## ordered Ba₀.₂₅Sr₀.₇₅Cl₂ (space group Pm3̄m, No. 221)
GGA-PBEsol results
mean electronic dielectric constant ε∞: 3.029
lattice thermal conductivity at 300 K, averaged over x, y and z: 1.938 W/m-K
direction-averaged lattice contribution to the thermal conductivity at 300 K with every element isotopically pure: 1.949 W/m-K
n_avg (long-wavelength limit, mean over directions): 1.740
birefringence Δn (ne − no): 0.000

## ordered Cs₀.₅Rb₀.₅BrF (space group I4mm, No. 107)
r2SCAN meta-GGA results
mean electronic dielectric constant ε∞: 2.716
n_avg (long-wavelength limit, mean over directions): 1.648
birefringence Δn (ne − no): 0.400

## BaCa₂SrNb₂O₉ (space group P3̄m1, No. 164)
EV93 results
mean electronic dielectric constant ε∞: 3.819
n_avg (long-wavelength limit, mean over directions): 1.954
birefringence Δn (ne − no): -0.193

## ordered BeMgSe₁.₅Te₀.₅ (space group R3m, No. 160)
N12 results
remark: doubtful
mean electronic dielectric constant ε∞: 5.841
n_avg (long-wavelength limit, mean over directions): 2.417

## AgBC₄P₃N (space group R3m, No. 160)
r2SCAN meta-GGA results
mean electronic dielectric constant ε∞: 3.287
n_avg (long-wavelength limit, mean over directions): 1.813
birefringence Δn (ne − no): -0.206

## CdLuNO (space group Pmma, No. 51), in the MgLuNO lattice
r2SCAN+D4 results
remark: doubtful
mean electronic dielectric constant ε∞: 5.497
n_avg (long-wavelength limit, mean over directions): 2.345

## AgMg2GaS4 (space group I-42m)
r2SCAN+D4 results
mean electronic dielectric constant ε∞: 4.779
n_avg (long-wavelength limit, mean over directions): 2.186
birefringence Δn (ne − no): -0.064

## ZnLa₂SiO₆ (space group R3̄, No. 148)
EV93 results
mean electronic dielectric constant ε∞: 4.835
n_avg (long-wavelength limit, mean over directions): 2.199
birefringence Δn (ne − no): -0.032

## Sc₅AgSe₈ (space group F4̄3m, No. 216)
GGA-PBEsol results
remark: doubtful
mean electronic dielectric constant ε∞: 8.868
n_avg (long-wavelength limit, mean over directions): 2.978

## BaCaAg4S4 (space group C2/m)
r2SCAN meta-GGA results
remark: doubtful
mean electronic dielectric constant ε∞: 6.476
n_avg (long-wavelength limit, mean over directions): 2.545

## NaK₃ZrSe₄ (space group P4̄3m, No. 215)
HLE16 results
mean electronic dielectric constant ε∞: 2.306
n_avg (long-wavelength limit, mean over directions): 1.519
birefringence Δn (ne − no): 0.000

## LuZn2SbSO5 (space group P1)
GGA-PBEsol results
remark: doubtful
mean electronic dielectric constant ε∞: 5.412
n_avg (long-wavelength limit, mean over directions): 2.326

## BaSr₄N₂S₂ (space group C2/m, No. 12)
r2SCAN meta-GGA results
remark: doubtful
mean electronic dielectric constant ε∞: 5.306
n_avg (long-wavelength limit, mean over directions): 2.303

## ordered Mg₀.₅Cd₀.₅S₀.₅Te₀.₅ (space group P3m1, No. 156)
GGA-PBEsol results
remark: doubtful
mean electronic dielectric constant ε∞: 6.259
n_avg (long-wavelength limit, mean over directions): 2.502

## AgCd₂GaSeS₃ (space group Cm, No. 8)
GGA-PBEsol results
remark: doubtful
mean electronic dielectric constant ε∞: 7.400
n_avg (long-wavelength limit, mean over directions): 2.720

## Ba₂CdO₃ (space group C2/c, No. 15)
r2SCAN+D3(BJ) results
mean electronic dielectric constant ε∞: 4.150
n_avg (long-wavelength limit, mean over directions): 2.037